rhombohedral ordered BiSbSe1.5Te1.5 (R3m), -1% axial strain in the [11-20] direction / PBE+D3(BJ) (remark: doubtful: the gap is so narrow that the bands may be inverted) / conduction-band effective mass 0.11 m_0
orthorhombic ordered Si0.5Ge0.5 (Amm2), (100) biaxial strain, ε = -1.2% / PBE / conduction-band effective mass 0.17 m_0
rhombohedral Zn6HgTe7 (R3m) / PBE / conduction-band effective mass 0.05 m_0
tetragonal MgSn3O4 (P4mm) / r2SCAN+D3(BJ) / conduction-band effective mass 0.43 m_0
tetragonal BaPbHf2O6 (P4/mmm), -3% (001) biaxial strain, out-of-plane dimension fixed / PBE / conduction-band effective mass 0.70 m_0
orthorhombic titanium orthosilicate (Pmma), +2.25% (001) biaxial strain, out-of-plane dimension fixed / vdW-DF-cx (remark: doubtful) / conduction-band effective mass 1.35 m_0
rhombohedral ordered LiTa0.5Nb0.5S3 (R3) / PW91 / conduction-band effective mass 0.57 m_0
trigonal ordered InTe0.25Se0.5S0.25 (P3m1) / PBE+D3(BJ) (remark: doubtful: the gap is so narrow that the bands may be inverted) / conduction-band effective mass 0.07 m_0
RbNa5S6 (Amm2) / LDA / conduction-band effective mass 0.34 m_0
rhombohedral ordered Cd0.4Zn0.6S0.8Se0.2 (R3m), at a pressure of 1 GPa / r²SCAN / conduction-band effective mass 0.17 m_0
orthorhombic ditantalum pentoxide (Cmmm), +1.5% axial strain in the [010] direction / GLLB-SC (remark: doubtful) / conduction-band effective mass 0.55 m_0
monoclinic ordered Si0.5Ge2.5N4 (Pm), (001) biaxial strain, ε = +1.6% / r²SCAN / conduction-band effective mass 0.28 m_0
tetragonal ordered Sr0.5Ca0.5TiO3 (I-42m), (001) biaxial strain, ε = -3.6% / BLYP (remark: doubtful) / conduction-band effective mass 0.95 m_0
monoclinic ordered GeS0.5Se0.5 (P21/m) / rev-vdW-DF2 / conduction-band effective mass 0.26 m_0
rhombohedral ScInGa2O6 (R3), (0001) biaxial strain, ε = +0.75% / PBE / conduction-band effective mass 0.30 m_0
GeSi2N4 (Pm), +1.5% shear strain between [010] and [100] / GFN1-xTB (tight binding) / conduction-band effective mass 0.88 m_0
rhombohedral GaAlO3 (R3m) / WC / conduction-band effective mass 0.32 m_0
trigonal ordered W0.25Mo0.75Se1.25Te0.75 (P3m1) / rev-vdW-DF2 (remark: doubtful) / conduction-band effective mass 0.74 m_0
alpha-quartz SiO2 (P3221) / PBEsol / conduction-band effective mass 0.50 m_0; vs experiment: SiO2 (amorphous): electron mass = 0.5 m_e (film, tunnelling effective mass, thermally grown thin oxide, Fowler-Nordheim tunnelling)
trigonal ordered Sn0.5Si0.5C (P3m1) / PBE / conduction-band effective mass 0.41 m_0
InAlO3 (R3c) / WC / conduction-band effective mass 0.27 m_0
monoclinic BiSb3Se4Te2 (Pm) / PBE+D3 / conduction-band effective mass 0.12 m_0
monoclinic ordered Sc0.4In0.4Al0.2N (C2/m), +1.5% [010] uniaxial strain, lateral dimensions fixed / PBEsol / conduction-band effective mass 0.53 m_0
CaH4ZnO4, nanosheet / rev-vdW-DF2 / conduction-band effective mass 0.48 m_0